DFT results

Crystal  Space group  System  Functional  Result
Al2 N1 P1  R3m  ε_biax = -4.5% in the (0001) plane  r2SCAN  lowest ω_opt(Γ) (< 0 if imaginary) 157.3 cm-1
Ag3 Ba1 La2  P4/mmm  -  PET-OMat-S (machine-learned potential)  lowest ω_opt(Γ) (< 0 if imaginary) 31.94 cm-1
Cd1 Hg1 Se3 Zn1  P3m1  -  PET-MAD-S 1.6 (machine-learned potential)  lowest ω_opt(Γ) (< 0 if imaginary) 23.85 cm-1; mean phonon thermal conductivity κph at a temperature of 300 K 0.948 W m-1 K-1; in-plane (⊥ c) lattice thermal conductivity at room temperature 1.164 W m-1 K-1; c-axis lattice thermal conductivity at room temperature 0.516 W m-1 K-1; direction-averaged lattice contribution to the thermal conductivity at room temperature with every element isotopically pure 0.956 W m-1 K-1
N1 P1 Ti2  P6_3/mmc  -  PET-OMat-S (machine-learned potential)  lowest ω_opt(Γ) (< 0 if imaginary) 159.7 cm-1
Sn4STe3  R-3m  -  LDA  lowest ω_opt(Γ) (< 0 if imaginary) -45.85 cm-1
Br1 H2 I3 Tl2  Fmm2  -  HISS  lowest ω_opt(Γ) (< 0 if imaginary) -44.15 cm-1
Cu1 Ni2 Si1  I4/mmm  -  PET-OMat-S (machine-learned potential)  lowest ω_opt(Γ) (< 0 if imaginary) 158.8 cm-1
Bi2 Ge1 Sn1 Te5  R3m  uniaxially strained by +2.4% along [1-100]  r2SCAN+rVV10  lowest ω_opt(Γ) (< 0 if imaginary) 24.06 cm-1
ordered Sn0.6Ge0.4  Imm2  at 2 gigapascals  r2SCAN  lowest ω_opt(Γ) (< 0 if imaginary) 36.29 cm-1
Al2 Cd1 Se1 Te3  P1  -  PET-OMat-S (machine-learned potential)  lowest ω_opt(Γ) (< 0 if imaginary) 50.55 cm-1
F6 Hf1 Rb2  P-3m1  -  r2SCAN  lowest ω_opt(Γ) (< 0 if imaginary) 46.74 cm-1; mean electronic dielectric constant ε∞ 2.133; polarization-averaged long-wavelength refractive index 1.460; optical birefringence (extraordinary minus ordinary) -0.017
ZrSi3Ge4  R3m  -  PBEsol  lowest ω_opt(Γ) (< 0 if imaginary) -34.35 cm-1